Simulation summary

amorphous Ga-Zn oxide (Ga:Zn = 1:2), Zn atom (with a share of the trapped electrons; neighbours O at 1.98, 2.04 and 2.14 Å; nearest metal Ga at 2.43 Å; 1.54 Å from the defect) at an O vacancy holding one H (charge -1; as H on metal; the missing O was bonded to 1 Ga and 2 Zn; nearest metals Zn at 1.5 Å, Ga at 1.6 Å, Zn at 1.9 Å, Ga at 3.2 Å and Zn at 3.2 Å) | r2SCAN (remark: a learned potential made the glass; metals trap two of the electrons, and in HSE06 such forms are almost never as stable as charge +1) | Δn<sub>s</sub> in the atomic sphere relative to the same atom without the defect: 0.06
amorphous oxide of In and Zn in the atomic ratio 1:2, In atom (with a share of the trapped electrons; neighbours O at 2.10, 2.15 and 2.34 Å; nearest metal In at 2.91 Å; 3.73 Å from the defect) at interstitial H (charge -1; as a hydroxyl; nearest metals Zn at 2.4 Å, In at 2.5 Å, Zn at 2.6 Å, In at 2.7 Å and Zn at 2.7 Å) | r2SCAN (remark: a learned potential made the glass; it may ionize in a larger cell; metals trap two of the electrons, and in HSE06 such forms are almost never as stable as charge +1) | Δn<sub>s</sub> in the atomic sphere relative to the same atom without the defect: 0.21